DFT results

Task: estimate the rSCAN result for ZnGeO3 [P21/m].
Answer: me* 0.32 m₀

Task: estimate the DFT-r2SCAN result for ordered MgS0.25Te0.75 [P3m1].
Answer: me* 0.27 m₀

Q: What does GFN1-xTB (tight binding) give for B5AlN4P2 [R3] ((0001) biaxial strain, ε = +1%)?
A: The me* is 0.60 m₀.

Task: estimate the DFT-HSE06 result for Cs2GeBr3Cl2I [Cm].
Answer: me* 0.39 m₀

Task: estimate the DFT-r2SCAN result for ordered Mg0.25Cd0.75Se0.75Te0.25 [P3m1].
Answer: me* 0.12 m₀

Q: What does DFT-PBEsol give for Cd8SeTe7 [Pmm2] (on the lattice of Hg8SeTe7)?
A: The me* is 0.05 m₀.

Q: What does DFT-PBEsol give for Ag2SnSiTe4 [P1] (+4.5% uniaxial strain along [010]) (remark: doubtful: the gap is so narrow that the bands may be inverted)?
A: The me* is 0.54 m₀.

Task: estimate the r2SCAN+D3(BJ) result for Cd5BeS3Se3 [P3m1].
Answer: me* 0.15 m₀

Q: What does DFT-PBEsol give for CuCN [P6mm]?
A: The me* is 0.29 m₀.

Q: What does HLE16 give for KAg3ZnC6N6 [P312]?
A: The me* is 1.37 m₀.

Task: estimate the DFT-r2SCAN result for C14H18Br2At2N2 [P-1] (under uniaxial strain of +0.75% in the [100] direction) (remark: doubtful).
Answer: me* 4.18 m₀

Q: What does DFT-r2SCAN give for Zn2SiO4-V [Imma] (biaxially strained by -3.6% in the (100) plane, cell otherwise fixed)?
A: The me* is 0.34 m₀.

Task: estimate the mBJ result for CS2 [P42/mnm] (at a pressure of 0.5 GPa).
Answer: me* 1.50 m₀

Task: estimate the DFT-r2SCAN result for K2CaPbCl6 [Fm-3m] (remark: doubtful).
Answer: me* 0.71 m₀

Task: estimate the DFT-r2SCAN result for Na3TaSe4 [I-42m].
Answer: me* 1.08 m₀

Task: estimate the DFT-r2SCAN result for AgGa3AsPSe2 [P2] (P2 order).
Answer: me* 0.09 m₀

Task: estimate the HSE06+D3(BJ) result for C8H22N2O20 [P-1] (remark: doubtful).
Answer: me* 5.87 m₀

Task: estimate the DFT (LDA) result for LaSnTe3 [P-31m].
Answer: me* 0.50 m₀

Task: estimate the DFT-r2SCAN result for Ba3SnO4 [Pmm2].
Answer: me* 0.47 m₀

Task: estimate the TM result for NaYPo2 [R-3m].
Answer: me* 0.43 m₀

Task: estimate the rev-vdW-DF2 result for CaB2F8 [P-3m1] ((0001) biaxial strain, ε = +1.6%).
Answer: me* 0.87 m₀

Q: What does DFT-PBEsol give for pyrochlore In2Ge2O7 ((111) biaxial strain, ε = -0.75%)?
A: The me* is 0.19 m₀.

Task: estimate the TASK result for Pb2Li2STeF2 [P4mm].
Answer: me* 0.33 m₀

Q: What does r2SCAN+rVV10 give for C16H11ClO [P1] (+2.25% [010] uniaxial strain, lateral dimensions fixed) (remark: doubtful)?
A: The me* is 5.91 m₀.

Task: estimate the DFT-PBEsol result for pavonite (AgBi3S5) (biaxially strained by +3% in the (100) plane, cell otherwise fixed).
Answer: me* 0.31 m₀

Task: estimate the DFT-PBEsol result for Cs2RbKCd4P4 [C2/m] (-2% biaxial strain in the (010) plane).
Answer: me* 0.05 m₀

Task: estimate the DFT-r2SCAN result for Tl2PbMo2O8 [R-3m] (remark: doubtful).
Answer: me* 1.84 m₀

Q: What does r2SCAN+D4 give for C11H24Cl6Ga2Te2 [P-1] (at a pressure of 1 GPa) (remark: doubtful)?
A: The me* is 2.54 m₀.

Q: What does DFT-HSE06 give for ilmenite-type ZnSiO3 (under uniaxial strain of +1.2% in the [0001] direction)?
A: The me* is 0.36 m₀.

Task: estimate the HLE17 result for ordered Hf0.5Zr0.5O2 [P4/nmm].
Answer: me* 1.18 m₀

Q: What does DFT-PBEsol give for CdZnSnSe4 [I-4]?
A: The me* is 0.10 m₀.

Q: What does DFT-r2SCAN give for LiVRhTl [F-43m] (on the lattice of LiTaRhTl) (remark: doubtful)?
A: The me* is 0.70 m₀.